Ti3Co7B2 (space group R-3m) by DFT-PBE => crystal density 7.23 g/cc, energy above the convex hull of competing phases 84 meV per atom, E$_{coh}$ per atom 5.69 eV/atom, electronic density of states at the Fermi level N(E$_{F}$) 0.72 per eV per atom
FeSbO$_{3}$F (space group #38) by r2SCAN+U => crystal density 5.69 g/cc
CsK$_{2}$CoF$_{6}$ (space group #2) by r2SCAN+U => crystal density 3.69 g/cc, energy above the convex hull of competing phases 7 meV per atom
disilyl telluride (space group #34) by r2SCAN+D4 => crystal density 2.10 g/cc, energy above the convex hull of competing phases 8 meV per atom
NbSi (space group #63) by DFT (r2SCAN) => crystal density 6.55 g/cc, energy above the convex hull of competing phases 41 meV per atom, E$_{coh}$ per atom 6.16 eV/atom, electronic density of states at the Fermi level N(E$_{F}$) 0.51 per eV per atom
Na$_{2}$CaCuF$_{7}$ (space group #74) by DFT (r2SCAN) => crystal density 3.22 g/cc, energy above the convex hull of competing phases 40 meV per atom, E$_{coh}$ per atom 4.15 eV/atom
LaNiTe (space group #194) by DFT-PBE => crystal density 7.61 g/cc, energy above the convex hull of competing phases 106 meV per atom, E$_{coh}$ per atom 4.77 eV/atom, electronic density of states at the Fermi level N(E$_{F}$) 0.90 per eV per atom
MnI$_{2}$·2H$_{2}$O (space group #12) by r2SCAN+rVV10 => crystal density 3.69 g/cc, energy above the convex hull of competing phases -7 meV per atom, E$_{coh}$ per atom 3.37 eV/atom
TmCuS$_{2}$ (space group #62) by r2SCANh => crystal density 6.16 g/cc, energy above the convex hull of competing phases -15 meV per atom
Mg$_{2}$Ni$_{6}$B (space group #123) by DFT (r2SCAN) => crystal density 6.75 g/cc, energy above the convex hull of competing phases 37 meV per atom, E$_{coh}$ per atom 4.37 eV/atom, electronic density of states at the Fermi level N(E$_{F}$) 0.72 per eV per atom
Co$_{9}$O (space group #164) by DFT-PBE => crystal density 8.21 g/cc, energy above the convex hull of competing phases 81 meV per atom, E$_{coh}$ per atom 4.93 eV/atom, electronic density of states at the Fermi level N(E$_{F}$) 0.84 per eV per atom
lithium aluminum telluride (space group #92) by r2SCAN+rVV10 => crystal density 3.90 g/cc, energy above the convex hull of competing phases 47 meV per atom, E$_{coh}$ per atom 3.37 eV/atom
NaOsO$_{3}$ (space group #148) by DFT (r2SCAN) => crystal density 6.93 g/cc, E$_{coh}$ per atom 4.95 eV/atom
LaCrN$_{2}$ (space group #129) by DFT (r2SCAN) => crystal density 6.69 g/cc, E$_{coh}$ per atom 5.38 eV/atom, electronic density of states at the Fermi level N(E$_{F}$) 0.495 per eV per atom
K$_{2}$SnBi$_{2}$ (space group #72) by DFT-PBE => crystal density 4.63 g/cc, energy above the convex hull of competing phases 43 meV per atom, E$_{coh}$ per atom 2.27 eV/atom
TiRuP (space group P-62m) by DFT (r2SCAN) => crystal density 7.29 g/cc, energy above the convex hull of competing phases 12 meV per atom, E$_{coh}$ per atom 5.89 eV/atom, electronic density of states at the Fermi level N(E$_{F}$) 0.90 per eV per atom
potassium pyrovanadate (space group #12) by DFT (r2SCAN) => crystal density 2.51 g/cc, energy above the convex hull of competing phases 87 meV per atom, E$_{coh}$ per atom 4.89 eV/atom
Lu3Pt2AuIn3 (space group P-62m), no spin by DFT (r2SCAN) => crystal density 12.79 g/cc, E$_{coh}$ per atom 4.88 eV/atom, electronic density of states at the Fermi level N(E$_{F}$) 0.42 per eV per atom
LaNi$_{2}$Ge (space group #194) by DFT (r2SCAN) => crystal density 7.56 g/cc, energy above the convex hull of competing phases 34 meV per atom, E$_{coh}$ per atom 4.84 eV/atom, electronic density of states at the Fermi level N(E$_{F}$) 0.63 per eV per atom
L12 LaTl$_{3}$ (space group #221) by DFT (r2SCAN) => crystal density 10.86 g/cc, energy above the convex hull of competing phases -65 meV per atom, E$_{coh}$ per atom 2.97 eV/atom, electronic density of states at the Fermi level N(E$_{F}$) 0.54 per eV per atom
V$_{2}$OsSi (space group #40) by DFT (r2SCAN) => crystal density 10.33 g/cc, E$_{coh}$ per atom 6.09 eV/atom, electronic density of states at the Fermi level N(E$_{F}$) 0.51 per eV per atom
otavite (cadmium carbonate) (space group #167) by DFT (r2SCAN) => crystal density 4.98 g/cc, energy above the convex hull of competing phases -186 meV per atom, E$_{coh}$ per atom 4.95 eV/atom; vs expt.: density = 5.0265 g/cm³ (calcite type (otavite), 299 K, X-ray diffraction)
AlTi$_{3}$N$_{5}$ (space group #8) by DFT (r2SCAN) => crystal density 4.39 g/cc, E$_{coh}$ per atom 6.18 eV/atom
HfFeNi$_{2}$B$_{2}$ (space group #65) by DFT (r2SCAN) => crystal density 10.05 g/cc, energy above the convex hull of competing phases 147 meV per atom, E$_{coh}$ per atom 5.90 eV/atom, electronic density of states at the Fermi level N(E$_{F}$) 0.43 per eV per atom
Ta2NiSi2 (space group C2/m) by DFT (r2SCAN) => crystal density 11.33 g/cc, energy above the convex hull of competing phases -4 meV per atom, E$_{coh}$ per atom 6.65 eV/atom, electronic density of states at the Fermi level N(E$_{F}$) 0.14 per eV per atom
RbZr$_{3}$I$_{4}$Br$_{2}$ (space group #2) by r2SCAN+D3 => crystal density 5.12 g/cc, energy above the convex hull of competing phases 45 meV per atom
PbHfO3 (space group C2/m) by DFT (r2SCAN) => crystal density 9.92 g/cc, E$_{coh}$ per atom 6.24 eV/atom
K3FeO3 (space group C2/m) by r2SCAN+rVV10 => crystal density 3.02 g/cc, energy above the convex hull of competing phases 10 meV per atom, E$_{coh}$ per atom 3.98 eV/atom
CsTaTe3 (space group P63/mmc) by DFT-PBE => crystal density 6.07 g/cc, energy above the convex hull of competing phases -34 meV per atom, E$_{coh}$ per atom 3.83 eV/atom, electronic density of states at the Fermi level N(E$_{F}$) 0.39 per eV per atom
BaHfN2 (space group P4/nmm) by DFT (r2SCAN) => crystal density 7.97 g/cc, energy above the convex hull of competing phases -115 meV per atom, E$_{coh}$ per atom 6.07 eV/atom
NaO2 (space group Pnnm) by DFT (r2SCAN) => crystal density 2.31 g/cc, energy above the convex hull of competing phases -45 meV per atom, E$_{coh}$ per atom 3.11 eV/atom; vs expt.: density = 2.25 g/cm³ (marcasite type (III), below -77 C)
LuBi(BO3)2 (space group P-1) by DFT-PBEsol => crystal density 7.13 g/cc